Q: What does r2SCAN+rVV10 give for a slab model of the monoclinic ZrO2 (001) surface (P21/c, free-standing, 6 cation layers) (2×1 cell, bare, doped with 2 Al for Zr and 1 O vacancy per 54 Å² cell, dopants in the second cation layer) (remark: not checked against measurements; the k-mesh can miss a band edge)?
A: The ionisation potential of the dopant-side surface is 8.11 eV, the E_vac − E_VBM at the far surface is 7.62 eV, the electron affinity (E_vac − EC), near-dopant face is 4.24 eV, the χ (surface far from the dopants) is 3.75 eV and the calculated energy gap (counting any surface states) is 3.87 eV.

Task: estimate the r2SCAN+rVV10 result for a slab model of the monoclinic HfO2 (010) surface (P21/c, free-standing, 5 cation layers) (bare) (remark: the same calculation in HSE06 missed its lab check; the k-mesh can miss a band edge).
Answer: average bulk-referenced IP of the two surfaces 8.24 eV

Q: What does r2SCAN+rVV10 give for a slab model of the tetragonal Hf0.5Zr0.5O2 (101) surface (P42/nmc, free-standing, 8 cation layers) (indexed on a 3.6 × 3.6 × 5.2 Å cell, Hf and Zr in alternate planes, with 4 × (O replaced by 2 F) on each face per 45 Å² cell) (remark: the same calculation in HSE06 missed its lab check; it may have no barrier to the lower form; only metastable; the k-mesh can miss a band edge)?
A: The ionization energy from the bulk VBM at the surface with the higher vacuum level is 8.33 eV and the ionisation energy from the bulk band edge (face with the lower vacuum level) is 8.23 eV.

Task: estimate the r2SCAN+rVV10 result for a free-standing (110) film of 8 cation layers cut from polar orthorhombic (Pca21) ZrO2 (polar axis c, with 3 × (O replaced by 2 F) on each face per 37 Å² cell) (remark: the same calculation in HSE06 missed its lab check; it may have no barrier to the lower form; only metastable; the k-mesh can miss a band edge).
Answer: average bulk-referenced IP of the two surfaces 9.73 eV

Task: estimate the r2SCAN+rVV10 result for c-CeO2(111) (fluorite, Fm-3m, free-standing slab, 6 cation layers) (1×2 cell, bare, doped with 2 La for Ce and 1 O vacancy per 102 Å² cell, dopants in the middle layers) (remark: not checked against measurements; the k-mesh can miss a band edge).
Answer: ionization potential (IP) at the face with the higher vacuum level 6.62 eV, ionisation energy I measured to the lower of the slab's two vacuum levels 6.50 eV, E_vac − E_CBM at the surface with the higher vacuum level 4.58 eV, electron affinity χ at the face with the lower vacuum level 4.46 eV and calculated energy gap (counting any surface states) 2.04 eV

Q: What does one-shot HSE06 on r2SCAN+rVV10 orbitals and geometries give for a free-standing (001) film of 6 cation layers cut from monoclinic (P21/c) Hf0.5Zr0.5O2 (Hf and Zr in alternate planes, 2×1 cell, bare, doped with 1 Ta for Hf and 1 N for O per 53 Å² cell, dopants in the middle layers) (remark: not checked against measurements; the k-mesh can miss a band edge)?
A: The ionization energy of the face with the higher pre-doping vacuum level is 8.75 eV, the IP (face with the lower vacuum level prior to doping) is 8.06 eV, the electron affinity of the surface that had the higher vacuum level before doping is 3.51 eV, the χ at the face whose vacuum level was lower before doping is 2.82 eV and the calculated energy gap (counting any surface states) is 5.24 eV.

Q: What does one-shot HSE06 on r2SCAN+rVV10 orbitals and geometries give for a vacuum-separated ZrO2 (001) slab containing 6 cation planes and constructed from the non-centrosymmetric orthorhombic structure (space group Pca2_1) (polar axis c, 1×2 cell, with 2 × (OH⁻ added on the positive face and H⁺ added on the negative face), doped with 2 Sm for Zr and 1 O vacancy per 53 Å² cell, dopants in the outermost cation layer at the polarization's positive face) (remark: not checked against measurements; includes a lasting rearrangement of the host; sensitive to the arrangement of H; the k-mesh can miss a band edge; 4f levels left out)?
A: The ionization potential (IP) on the positive-polarization side is 7.05 eV, the ionisation energy I of the surface with negative bound charge is 6.34 eV, the electron affinity of the positive polar surface is 2.01 eV, the EA (negative polar face) is 1.30 eV and the calculated energy gap (counting any surface states) is 5.04 eV.

Task: estimate the one-shot HSE06 on r2SCAN+rVV10 orbitals and geometries result for an antipolar o-Hf0.5Zr0.5O2 (001) film (Pbca, freestanding, 6 cation layers thick) (indexed on a 10.0 × 5.2 × 5.1 Å cell, Hf and Zr in alternate planes, bare, doped with 1 Ge for Hf per 53 Å² cell, dopants in the outermost cation layer) (remark: not checked against measurements; the k-mesh can miss a band edge).
Answer: ionisation potential of the dopant-side surface 8.06 eV, E_vac − E_VBM at the far surface 7.83 eV, electron affinity (E_vac − EC), near-dopant face 2.94 eV, χ (surface far from the dopants) 2.71 eV and calculated energy gap (counting any surface states) 5.12 eV

Q: What does r2SCAN+rVV10 give for a free-standing (100) film of 6 cation layers cut from polar orthorhombic (Pca21) ZrO2 (polar axis c, 1×2 cell, bare, doped with 1 Y for Zr and 1 interstitial H per 51 Å² cell, dopants in the outermost cation layer) (remark: not checked against measurements; the doped film is only metastable; the k-mesh can miss a band edge)?
A: The ionisation potential of the dopant-side surface is 6.46 eV, the E_vac − E_VBM at the far surface is 7.58 eV, the electron affinity (E_vac − EC), near-dopant face is 2.45 eV, the χ (surface far from the dopants) is 3.57 eV and the calculated energy gap (counting any surface states) is 4.01 eV.

Q: What does one-shot HSE06 on r2SCAN+rVV10 orbitals and geometries give for a free-standing (10-10) film of 6 cation layers cut from wurtzite (P63mc) ZnO (2×1 cell, bare, doped with 1 Mg for Zn per 34 Å² cell, dopants in the second cation layer) (remark: not checked against measurements; the k-mesh can miss a band edge)?
A: The ionisation potential of the dopant-side surface is 7.00 eV, the E_vac − E_VBM at the far surface is 7.00 eV, the electron affinity (E_vac − EC), near-dopant face is 4.49 eV, the χ (surface far from the dopants) is 4.49 eV and the calculated energy gap (counting any surface states) is 2.51 eV.

Q: What does one-shot HSE06 on r2SCAN+rVV10 orbitals and geometries give for a freestanding (001)-oriented film of SnO2 in the α-PbO2 structure (Pbcn, 4 cation layers thick) (indexed on a 4.7 × 5.7 × 5.2 Å cell, bare) (remark: not checked against measurements; it may have no barrier to the lower form; only metastable; the k-mesh can miss a band edge)?
A: The average ionization potential of the two surfaces is 8.43 eV and the electron affinity χ (two-surface average) is 6.26 eV.

Task: estimate the one-shot HSE06 on r2SCAN+rVV10 orbitals and geometries result for a slab model of the monoclinic Hf0.5Zr0.5O2 (-111) surface (P21/c, free-standing, 6 cation layers) (Hf and Zr in alternate planes, with 2 H2O taken up on each face, doped with 2 Y for Hf and 1 O vacancy per 44 Å² cell, dopants in the second cation layer at the face with the higher vacuum level before doping) (remark: not checked against measurements; sensitive to the arrangement of H; the k-mesh can miss a band edge).
Answer: ionization energy of the face with the higher pre-doping vacuum level 7.16 eV, IP (face with the lower vacuum level prior to doping) 7.26 eV, electron affinity of the surface that had the higher vacuum level before doping 1.67 eV, χ at the face whose vacuum level was lower before doping 1.77 eV and calculated energy gap (counting any surface states) 5.49 eV

Q: What does one-shot HSE06 on r2SCAN+rVV10 orbitals and geometries give for a vacuum-separated HfO2 (001) slab containing 6 cation planes and constructed from the non-centrosymmetric orthorhombic structure (space group Pca2_1) (polar axis c, 1×2 cell, with 2 × (OH⁻ added on the positive face and H⁺ added on the negative face), doped with 1 Y for Hf and 1 interstitial H per 52 Å² cell, dopants in the middle layers) (remark: not checked against measurements; sensitive to the arrangement of H; the k-mesh can miss a band edge)?
A: The ionisation energy I of the surface with negative bound charge is 8.11 eV and the EA (negative polar face) is 2.41 eV.

Q: What does one-shot HSE06 on r2SCAN+rVV10 orbitals and geometries give for an antipolar o-Hf0.5Zr0.5O2 (001) film (Pbca, freestanding, 6 cation layers thick) (indexed on a 10.0 × 5.2 × 5.1 Å cell, Hf and Zr in alternate planes, bare, doped with 1 La for Hf and 1 interstitial H per 53 Å² cell, dopants in the middle layers) (remark: not checked against measurements; the k-mesh can miss a band edge)?
A: The ionization potential (IP) at the face with the higher vacuum level is 7.86 eV, the ionisation energy I measured to the lower of the slab's two vacuum levels is 7.68 eV, the E_vac − E_CBM at the surface with the higher vacuum level is 2.71 eV, the electron affinity χ at the face with the lower vacuum level is 2.54 eV and the calculated energy gap (counting any surface states) is 5.14 eV.

Task: estimate the one-shot HSE06 on r2SCAN+rVV10 orbitals and geometries result for a vacuum-separated ZrO2 (100) slab containing 6 cation planes and constructed from the non-centrosymmetric orthorhombic structure (space group Pca2_1) (polar axis c, 1×2 cell, bare, doped with 2 Ga for Zr and 1 O vacancy per 51 Å² cell, dopants in the middle layers) (remark: not checked against measurements; the doped film is only metastable; the k-mesh can miss a band edge).
Answer: ionization potential (IP) at the face with the higher vacuum level 8.36 eV, ionisation energy I measured to the lower of the slab's two vacuum levels 7.69 eV, E_vac − E_CBM at the surface with the higher vacuum level 3.87 eV, electron affinity χ at the face with the lower vacuum level 3.19 eV and calculated energy gap (counting any surface states) 4.50 eV

Task: estimate the one-shot HSE06 on r2SCAN+rVV10 orbitals and geometries result for a free-standing rutile (P42/mnm) TiO2(101) slab with 6 cation layers (2×1 cell, with 1 × (3 O replaced by 2 N) on each face per 50 Å² cell) (remark: not checked against measurements; the k-mesh can miss a band edge).
Answer: average ionization potential of the two surfaces 7.86 eV

Task: estimate the one-shot HSE06 on r2SCAN+rVV10 orbitals and geometries result for a (100)-oriented freestanding β-Ga2O3 (C2/m) film 6 cation layers thick (indexed on a 12.2 × 3.0 × 5.8 Å cell, 2×1 cell, bare, doped with 1 Al for Ga per 35 Å² cell, dopants in the second cation layer) (remark: not checked against measurements; the k-mesh can miss a band edge).
Answer: ionisation potential of the dopant-side surface 8.18 eV, E_vac − E_VBM at the far surface 8.19 eV, electron affinity (E_vac − EC), near-dopant face 4.08 eV, χ (surface far from the dopants) 4.08 eV and calculated energy gap (counting any surface states) 4.11 eV

Q: What does r2SCAN+rVV10 give for the 6-cation-layer free-standing (10-10) slab of hexagonal wurtzite AlN (P63mc) (3×2 cell, bare, doped with 1 In for Al per 92 Å² cell, dopants in the outermost cation layer) (remark: not checked against measurements; the k-mesh can miss a band edge)?
A: The ionisation potential of the dopant-side surface is 5.68 eV, the E_vac − E_VBM at the far surface is 5.85 eV, the electron affinity (E_vac − EC), near-dopant face is 3.52 eV, the χ (surface far from the dopants) is 3.68 eV and the calculated energy gap (counting any surface states) is 2.17 eV.

Task: estimate the r2SCAN+rVV10 result for a free-standing 6-cation-layer film of BCT-GaN (P42/mnm) with (100) faces (indexed on a 5.5 × 5.5 × 3.2 Å cell, 2×1 cell, with 4 H2O taken up on each face per 35 Å² cell) (remark: the same calculation in HSE06 missed its lab check; sensitive to the arrangement of H; the k-mesh can miss a band edge).
Answer: average bulk-referenced IP of the two surfaces 4.42 eV

Task: estimate the r2SCAN+rVV10 result for an unsupported (0001)-oriented slab of 4 cation layers from the P-3m1 hexagonal polymorph of La2O3 (indexed on a 3.9 × 3.9 × 6.1 Å cell, 2×2 cell, with 3 × (O replaced by NH) on each face per 53 Å² cell) (remark: the same calculation in HSE06 missed its lab check; sensitive to the arrangement of H; the k-mesh can miss a band edge).
Answer: average bulk-referenced IP of the two surfaces 5.46 eV

Task: estimate the r2SCAN+rVV10 result for a vacuum-separated ZrO2 (100) slab containing 6 cation planes and constructed from the non-centrosymmetric orthorhombic structure (space group Pca2_1) (polar axis c, 1×2 cell, bare, doped with 1 Zn for Zr and 1 O vacancy per 51 Å² cell, dopants in the outermost cation layer) (remark: not checked against measurements; the k-mesh can miss a band edge).
Answer: ionisation potential of the dopant-side surface 7.57 eV, E_vac − E_VBM at the far surface 7.51 eV, electron affinity (E_vac − EC), near-dopant face 3.63 eV, χ (surface far from the dopants) 3.56 eV and calculated energy gap (counting any surface states) 3.95 eV

Q: What does r2SCAN+rVV10 give for c-CeO2(111) (fluorite, Fm-3m, free-standing slab, 6 cation layers) (1×2 cell, bare, doped with 1 Zr for Ce per 102 Å² cell, dopants in the second cation layer) (remark: not checked against measurements; the k-mesh can miss a band edge)?
A: The ionisation potential of the dopant-side surface is 6.58 eV, the E_vac − E_VBM at the far surface is 6.58 eV, the electron affinity (E_vac − EC), near-dopant face is 4.48 eV, the χ (surface far from the dopants) is 4.48 eV and the calculated energy gap (counting any surface states) is 2.10 eV.

Q: What does r2SCAN+rVV10 give for a freestanding (001)-oriented film of GeO2 in the α-PbO2 structure (Pbcn, 4 cation layers thick) (indexed on a 4.3 × 5.3 × 4.8 Å cell, bare) (remark: not checked against measurements; the k-mesh can miss a band edge)?
A: The average ionization potential of the two surfaces is 9.13 eV and the calculated energy gap (counting any surface states) is 3.51 eV.

Task: estimate the one-shot HSE06 on r2SCAN+rVV10 orbitals and geometries result for a free-standing (111) film of 5 cation layers cut from cubic (fluorite, Fm-3m) CeO2 (at +2% biaxial strain, bare) (remark: not checked against measurements; the k-mesh can miss a band edge).
Answer: average ionization potential of the two surfaces 6.95 eV

Task: estimate the r2SCAN+rVV10 result for a (100)-oriented freestanding β-Ga2O3 (C2/m) film 6 cation layers thick (indexed on a 12.2 × 3.0 × 5.8 Å cell, 2×1 cell, bare, doped with 2 Mg for Ga and 1 O vacancy per 35 Å² cell, dopants in the second cation layer) (remark: not checked against measurements; the k-mesh can miss a band edge).
Answer: ionisation potential of the dopant-side surface 6.89 eV, E_vac − E_VBM at the far surface 7.34 eV, electron affinity (E_vac − EC), near-dopant face 4.21 eV, χ (surface far from the dopants) 4.66 eV and calculated energy gap (counting any surface states) 2.68 eV